Calculated properties

When Ag in place of one Mo atom 2.5 Å below the Mo(111) surface is calculated with rev-vdW-DF2, the h_Ag above the clean-surface top atomic plane is -2.49 Å, the off-center displacement of Ag is 0.04 Å, the Ag–Mo nearest-neighbour distance is 2.69 Å, the QTAIM charge of Ag is -0.55 e and the maximum displacement of the host atoms is 0.20 Å. We ran binary-encounter-Bethe (BEB) theory on G0W0 levels//ωB97X-D3(BJ) on gaseous SiHFClI (name: chlorofluoroiodosilane) (remark: not checked against measurements) and found that its electron kinetic energy at the ionisation cross-section peak (E_peak) is 68 eV. When the reaction WOCl4* → WCl4* + O* on Si-terminated tetragonal WSi2(112) precovered with 6.4 Cl per nm² (1.24 nm² cell) is calculated with harmonic transition-state theory on r²SCAN+rVV10//rev-vdW-DF2 (remark: the same calculation in rev-vdW-DF2 missed its lab check on clean surfaces' barriers; the surface itself rearranges; the layer has a lower arrangement that the search missed; the saddle has no imaginary mode on a rigid slab; the layer rearranges into a higher form than its reference, and a lower one may exist; may include a further rebuilding of the surface; DFT didn't follow the whole path; the saddle is mainly another motion than the bond's breaking; may be too fast, as any rise to the separated fragments isn't counted), the log10 of the forward rate constant in s⁻¹ at 200 °C is -2.6, the log10 of the forward rate constant in s⁻¹ at 300 °C is -0.2 and the log10 of the forward rate constant in s⁻¹ at 400 °C is 1.5. We ran DD-r²SCAN on a Ti-for-Al substitution in wurtzite AlN [P63mc] (net spin moment: 1 μB for charge 0, 2 μB for charge -1) (remark: such values missed their lab check) and found that its relaxation energy in charge state 0, from the equilibrium geometry of charge state -1 is 0.86 eV, its dimensionless Huang–Rhys coupling constant S for the defect relaxing in charge state 0 from its charge -1 geometry is 10, its ħω_eff, charge state q = 0, along the 0/-1 configuration coordinate is 76 meV, its relaxation energy in charge state -1, from the equilibrium geometry of charge state 0 is 0.82 eV, its dimensionless Huang–Rhys coupling constant S for the defect relaxing in charge state -1 from its charge 0 geometry is 11 and its ħω_eff, charge state q = -1, along the 0/-1 configuration coordinate is 70 meV. When the reaction Hf(N(CH3)2)3(Cp)* → Hf(N(CH3)2)2(Cp)* + N(CH3)2* on Si-terminated HfSi(210) (axes b < c < a) is calculated with rev-vdW-DF2 (remark: this method missed its lab check; DFT didn't follow the whole path), the ETS − EIS, with the adsorbed reactant as initial state is 0.35 eV and the ETS − E(gas-phase reactant) is -1.26 eV. When a S-for-O substitution in monoclinic ZrO2 [P21/c] (S = 1/2 center of charge +3 and roughly C1 symmetry, on the O site coordinated by 3 Zr at 2.09 Å on average) is calculated with DD-PBE0 on HSE06 geometries (remark: this charge is never the stable one), the N↑ − N↓ summed over all O atoms is 0.43 electrons, the N↑ − N↓ summed over all S atoms is 0.53 electrons and the N↑ − N↓ summed over all Zr atoms is 0.04 electrons. We ran r²SCAN on vacancy-mediated K diffusion in TaN [P-62m] (substitutional on the Ta site, paired with a Ta vacancy, chemical potentials limited by the elemental phases or spontaneous vacancy formation, competing compounds neglected) (remark: this method missed its lab check; may not be converged with the cell's size; diffusion in real samples may be far faster) and found that its Q with thermal equilibrium vacancies (Ta-rich limit) is 6.99 eV and its Q with thermal equilibrium vacancies (N-rich limit) is 4.30 eV. We ran r²SCAN on a substitutional Pt impurity adjacent to a substitutional Al impurity in diamond cubic Si (ground-state configuration in each charge state) (remark: the spin is unsure) and found that its E(−1/0) - E_VBM is 0.52 eV, its pressure coefficient of the (0/-1) transition level relative to the valence band maximum is -7 meV/GPa and its d[EC − ε(0/-1)]/dP is -11 meV/GPa. We ran LAK on r²SCAN geometries on a Ga atom (bonded to 4 O; 3.37 Å from the defect) at an O vacancy holding one H (charge +1; as H on metal; the missing O was bonded to 2 Ga and 1 Zn; nearest metals Zn at 1.9 Å, Ga at 2.0 Å, Ga at 2.5 Å, Ga at 3.1 Å and Ga at 3.2 Å) in amorphous GaZnO_x (Ga/Zn = 2/1) (remark: such values missed their lab check; a learned potential made the glass) and found that its ⁷¹Ga quadrupolar coupling constant C_Q is -9.3 MHz. We ran RPBE at r²SCAN's lattice on Be at an interstitial site adjacent to a Fe-for-Ga substitution in wurtzite GaN [P63mc] (charge +1, Cs symmetry, local vibrational mode: the highest of 7) and found that its harm. freq. is 922 cm^-1. When the product complex of the gas-phase protolysis Hf(N(CH3)2)3Cp + HCOOH → Hf(N(CH3)2)2(HCOO)Cp + HN(CH3)2 (multiplicity: singlet) is calculated with r²SCAN-D4//ωB97X-D3(BJ) (remark: not checked against measurements), the enthalpy relative to the separated reactants at 298 K is -148.9 kJ mol⁻¹. When a Ga atom (bonded to 4 O; 3.26 Å from the defect) at an O vacancy (charge 0; the missing O was bonded to 3 In and 1 Zn; nearest metals In at 1.8 Å, Zn at 2.1 Å, In at 2.3 Å, In at 2.3 Å and Ga at 3.3 Å) in a-In–Ga–Zn–O with cation ratio In:Ga:Zn = 2:1:1 is calculated with r²SCAN (remark: such values missed their lab check; a learned potential made the glass; the sign means little, as η is near 1), the ⁷¹Ga quadrupolar coupling constant C_Q is 15.7 MHz and the EFG asymmetry parameter η is 0.90. When an MFM capacitor at V = 0 (film: Pca21 Hf0.5Zr0.5O2 (001), both electrodes: TiN (111) with Ti termination) (8 cation planes thick, ordered alloy, rock-salt TiN strained to fit the film, abrupt single-domain model, polarization counted from cubic fluorite, with Ti in place of all the outermost cations at its top interface, polarized away from the top interface) is calculated with PBEsol with a finer k-mesh on r²SCAN+rVV10 geometries (remark: the same calculation in HSE06 missed its lab check; the film became distorted at an interface), the Schottky barrier for electrons ΦBn (P toward the contact) is 0.34 eV. We ran HSE06 on r²SCAN geometries on a metal with a share of the trapped electrons at an O vacancy holding one H (charge -1; with two electrons trapped on metals) in InGaZnO4 in the amorphous phase (remark: such values missed their lab check; a learned potential made the glass; some sites may ionize in a larger cell; some sites include a lasting rearrangement of the glass; most sites are probably less stable than at charge +1) and found that its mean ⁶⁷Zn abs(C_Q), 5 sites bonded to 4 O is 13.9 MHz. We ran rev-vdW-DF2 on the band of the antisymmetric Mo-Cl stretch of Cl bonded to Mo (mixed with the skeletal bend at Mo bonded to two Cl, N and two O; one mode per cell) at the reacting site after the step O-MoOCl3* + NH3 → O-MoOCl2(NH2)* + HCl (earlier: MoOCl4 binds at O-H and loses Cl as HCl) on α-cristobalite SiO2(101) surface with 4.9 single silanol groups per nm² (1.6 nm² surface cell) (remark: the product may have lower forms) and found that its mean bond distance of the stretching bonds is 2.398 Å. When the loss of one O atom from adsorbed HCOOH to the Ru(0001) surface, leaving CHOH* and O*, at a PF3 precoverage of 2.9 per nm² (supercell area of 1.02 nm²) is calculated with RPBE//rev-vdW-DF2 (remark: not checked against measurements; an adsorbed state may be short-lived), the reaction energy with each species adsorbed separately is 0.07 eV. When a Si monovacancy adjacent to a vanadium-for-Si substitution in 4H-SiC (on a hexagonal Si lattice site and a quasi-cubic Si lattice site, respectively, total spin moment 1 μB in the 0 charge state and 2 μB in the -1 charge state) is calculated with r²SCAN (remark: the same atoms are lower as another defect; the spin is unsure; may be a broken-symmetry spin state; such values missed their lab check), the emission FWHM at 0 K for electron capture in charge state 0 is 0.33 eV and the emission bandwidth at 0 K for hole capture by a center of charge -1 is 0.32 eV. We ran B2GP-PLYP-D3(BJ)//ωB97X-D3(BJ) on gas-phase electron-impact dissociative ionization of Y(iPr)Cl2 to YCl2⁺ + iPr + 2 e⁻ (remark: not checked against measurements) and found that its thermochemical threshold at 0 K is 9.17 eV. When C on O's site next to La on Al's site in α-Al2O3 [R-3c] (charge -1, spin 1/2, about C1 symmetry, nucleus: O with 3 Al at 1.80 to 1.93 Å and 1 La at 2.19 Å, 4.26 Å from the atom with the most spin) is calculated with PBEsol on HSE06 geometries, the isotropic part of the ¹⁷O hyperfine tensor is -7.68 MHz, the anisotropic ¹⁷O hyperfine coupling constant b (A∥ = a + 2b) is -3.08 MHz, the ¹⁷O quadrupole coupling constant is 3.34 MHz and the ∫(ρ↑ − ρ↓) dV over the atom's Voronoi cell is 0.018 electrons. When SiH adsorbed on Si/Ti-terminated Ti5Si3(0001) is calculated with rev-vdW-DF2 (remark: the program warned about an electronic state), the closest Si(ads)–Ti(surf) contact is 2.42 Å, the shortest Si-Si bond length at the adsorbate/surface interface is 2.70 Å, the closest H(ads)–Ti(surf) contact is 2.01 Å and the d_Si–H of the adsorbed species is 1.56 Å. When GaN:Zr (P63mc, [Zr] = 2.7×10²¹ cm⁻³, 6.25% of Ga sites) (without spin-orbit coupling, periodic arrangement of neutral dopant atoms, undoped bulk r2SCAN cell dimensions) is calculated with HSE06 on r²SCAN geometries (remark: this method missed its lab check; dopant states pin the Fermi level, so the carrier count is an estimate), the calculated Eg(doped) − Eg(undoped), taken between host-like band edges is -0.061 eV. When one H2 molecule in Sc2O3 glass (at one cell's bottleneck, in a ring of 4 Sc and 4 O atoms, centred 1.71 Å from the nearest atom of the undisturbed glass, closest contact H to O 1.76 Å) is calculated with transition-state theory on r²SCAN+rVV10 (remark: not checked against measurements; a learned potential made the glass; for the intact gas, which may also react with the glass; uncertain by an order of magnitude or more; a real film may be far more permeable), the log10 permeability coefficient (mol m⁻¹ s⁻¹ Pa⁻¹) for that cell at 25 °C, dilute gas is -46.9, the log10 permeability coefficient (mol m⁻¹ s⁻¹ Pa⁻¹) for that cell at 200 °C, dilute gas is -34.7 and the log10 permeability coefficient (mol m⁻¹ s⁻¹ Pa⁻¹) for that cell at 400 °C, dilute gas is -28.5. We ran r²SCAN on Si3N4 [P31c] (α-Si3N4-type structure, in shear on (11-20) along [0001], other stresses relaxed) (remark: the indices depend on the axes' setting, which may be turned 180° about c from the usual one) and found that its bond distance r_Si–N (bond with the largest elongation, shear strain 31.5%) is 1.813 Å. We ran r²SCAN on P on the In site adjacent to a C-for-P substitution in zincblende InP (charge +1, C3v symmetry, local vibrational mode: the 7th highest of 8 found about its light atoms, in a phonon gap) (remark: its lab check passed, but had no case like this; further local modes may be missing) and found that its harmonic vibrational frequency shift on substituting ¹³C for the defect's ¹²C is -0.6 cm^-1. When a Ti-for-La substitution in hexagonal La2O3 (net spin moment: 0 μB for charge +1, 1 μB for charge 0) is calculated with HSE06 (remark: the host also self-traps holes; such values missed their lab check), the emission bandwidth at 0 K for hole capture by a center of charge 0 is 0.57 eV. When an O atom (neighbours In at 2.09 Å (which has 5 O), In at 2.09 Å (5 O), Zn at 2.17 Å (5 O), In at 2.39 Å (7 O)) in amorphous In-Ga-Zn oxide (In:Ga:Zn = 3:2:1) (defect-free, quenched sample 6, 1 eV broadening, energy scale calibrated to ZnO's measured peak) is calculated with r²SCAN with a full core hole (remark: such values missed their lab check; a learned potential made the glass), the oxygen K-edge absorption peak energy (5th of 5 peaks) is 546.0 eV. When an ordered monolayer of the carboxylic acid C11H5F17O2 (R-COOH → RCOO* + H*, R = 1H,1H,2H,2H-perfluorodecyl, H* on a surface anion) on clean rutile GeO2(110) (2.8 molecules per square nanometre, with 1 in the computational cell) is calculated with rev-vdW-DF2 (remark: this kind of calculation missed its lab check; sensitive to the slab's thickness; such tilts were far too large), the θ_tilt of the chains (vs surface normal) is 48 °. When the aqueous cleavage of the Si-O bond of Si(OSiH3)2(O⁻)-OSiH3 (a cluster model of SiO2 in an alkali) by acid hydrolysis with H3O⁺ (3 additional explicit water molecules, 1 M etchant, associative mechanism) is calculated with LC-ωPBE-D3(BJ)/SMD//B3LYP-D4 (remark: this method missed its lab check), the Δ‡G at 25 °C (greatest increase from the reactants or any preceding local minimum) is 66.7 kJ mol⁻¹ and the log10 of the per-bond transition state theory rate in s⁻¹ at 25 °C in 1 M etchant is 1.1. When C on O's site in HfO2 [Pca21] (on the O site with 4 Hf neighbours at a mean 2.18 Å, net spin 0 μB at charge +6 and 1 μB at charge +5, in a metastable form at charge +5) is calculated with r²SCAN (remark: it has rearranged away from the named sites; one charge is never the lowest (negative U); an unsure charge correction; a lower structure may be missing; such values missed their lab check), the relaxation energy in charge state +6, from the equilibrium geometry of charge state +5 is 1.17 eV, the dimensionless Huang–Rhys coupling constant S for the defect relaxing in charge state +6 from its charge +5 geometry is 33, the ħω_eff, charge state q = +6, along the +6/+5 configuration coordinate is 29 meV, the ħω_eff, charge state q = +5, along the +6/+5 configuration coordinate is 28 meV and the emission bandwidth at 0 K for hole capture by a center of charge +5 is 0.53 eV. When the gas-phase dissociative ionization e⁻ + CuCp(CO) → Cu(CO)⁺ + Cp + 2 e⁻ is calculated with CCSD(T)//ωB97X-D3(BJ) (remark: not checked against measurements; a large triples correction), the thermochemical threshold at 0 K is 10.77 eV. When a Ga atom (bonded to 4 O; 3.76 Å from the defect) at interstitial H (charge -1; as a hydroxyl; nearest metals Zn at 2.5 Å, Zn at 2.5 Å, Ga at 2.6 Å, Ga at 2.6 Å and Ga at 2.9 Å) in a-In–Ga–Zn–O with cation ratio In:Ga:Zn = 1:2:1 is calculated with r²SCAN (remark: not checked against measurements; a learned potential made the glass; metals trap two of the electrons, and in HSE06 such forms are almost never as stable as charge +1; includes a lasting rearrangement of the glass; without the cell's charged background, about 0.2 eV higher per unit of positive charge; with the core hole its sign may differ), the initial-state chemical shift of the Ga 1s binding energy from its mean in the defect-free film is 0.03 eV and the Ga 1s binding energy shift in the initial-state approximation, relative to the same atom without the defect is 0.12 eV. When a Zn atom (neighbours O at 1.94, 1.98 and 2.08 Å; H at 1.66 Å; nearest metal Zn at 2.68 Å; 1.66 Å from the defect) at an O vacancy holding one H (charge +1; as H on metal; the missing O was bonded to 1 In and 2 Zn; nearest metals Zn at 1.9 Å, Zn at 1.9 Å, In at 2.8 Å, Ga at 3.2 Å and Ga at 3.4 Å) in a-In–Ga–Zn–O with cation ratio In:Ga:Zn = 1:1:2 is calculated with LAK on r²SCAN geometries (remark: such values missed their lab check; a learned potential made the glass), the zinc-67 quadrupolar coupling C_Q is 19.2 MHz and the EFG asymmetry parameter η is 0.59.